Computed values

## tetragonal RuCo2Ni2Al5 (P4mm)
WC results
net moment: 0.0 μB per atom

## trigonal BaIrSbO6 (P312), (11-20) surface, 5.3 Å slab
GAM results
net moment: 0.0 μB per atom

## trigonal AgMnSe2 (P-3m1)
r2SCAN+rVV10 results
net moment: 1.0 μB per atom

## monoclinic CaIrO4 (P2_1/c)
r2SCAN+D3(BJ)-ATM results
net moment: 0.2 μB per atom

## rhombohedral CaCu3Si3GeO12 (R-3)
DFT-PBEsol results
net moment: 0.1 μB per atom

## orthorhombic CoRu2PtNi3 (Imm2)
DFT-PBEsol results
net moment: 0.2 μB per atom

## tetragonal YFe4Ge2 (P4_2/mnm)
DFT-r2SCAN results
net moment: 1.3 μB per atom

## tetragonal FeGa4Al (I4/mcm)
DFT-PBEsol results
net moment: 0.1 μB per atom

## RaCrS2, (001) film, around 9 Å in thickness, indices relative to the ordered structure's axes, outermost S exchanged for Te
DFT (LDA) results
net moment: 1.0 μB per atom

## CeSbTe, (001) film, thickness ~9 Å, Se replacing the outermost Te atoms
DFT-PBEsol results
net moment: 0.2 μB per atom

## LaSb (lanthanum antimonide), (110) film, thickness ~15 Å, Gd replacing the outermost La atoms
DFT-HSE06 results
net moment: 1.5 μB per atom

## hexagonal Fe2Ga2S5 (P6_3/mmc), sheet, 2 layers thick
r2SCAN+rVV10 results
remark: not the ground state
net moment: 0.9 μB per atom

## monoclinic Fe4Pt3Pd2 (C2/m), (100) surface, 8.0 Å slab
vdW-DF-cx results
net moment: 1.6 μB per atom

## monoclinic CoPt3Ni2 (C2/m), (010) surface, 8.0 Å slab
DFT-PBEsol results
net moment: 0.8 μB per atom

## orthorhombic CoC4N2H4Cl2 (Cmmm), sheet, 3 layers thick
DFT-HSE06 results
net moment: 0.2 μB per atom

## tetragonal ZrCo2P2 (I4/mmm), (100) surface, 7.3 Å slab
DFT-HSE06 results
net moment: 0.3 μB per atom

## CrW5Pt2 (P-4m2)
DFT-HSE06 results
net moment: 0.4 μB per atom

## Fe3Ir, (100) film, thickness ≈ 8 Å, indexed as {0001} in the underlying hexagonal cell
HISS results
net moment: 2.6 μB per atom

## cubic Mn3Pt (Pm-3m)
DFT-r2SCAN results
net moment: 3.1 μB per atom

## tetragonal FeZn2 (I4_1/amd), (001) surface, 10.9 Å slab
DFT-HSE06 results
net moment: 0.9 μB per atom

## CoPt2Ni (I4/mmm), (100) surface, 5.7 Å film
DFT-HSE06 results
remark: doubtful: the cells may be in different spin or electronic states, so their differences needn't come from the stated change
net moment: 1.1 μB per atom

## orthorhombic HfVZrCrN4 (Pmm2)
DFT-PBEsol results
net moment: 0.4 μB per atom

## tetragonal Mg2Hg4MnZnTe8 (I-42m)
DFT-r2SCAN results
net moment: 0.3 μB per atom

## hexagonal DyCd2 (P6/mmm)
BEEF-vdW results
net moment: 1.5 μB per atom